First-principles data

- MgZn7S4Se4 [Cm], Te substituting for S (site 2 of 4), 1 in 8: DFT-PBEsol (remark: doubtful: it relaxed to a cell whose proportions differ from the given one's by over 8%) calculated widest gap near the Fermi level 1.533 eV, calculated gap between filled and empty levels 1.533 eV
- Ba2La2ZnW2O12 [R-3], Ta substituting for W, 1 in 4: DFT-PBEsol net spin moment of the cell 0.993 μB, largest spin moment on one atom 0.125 μB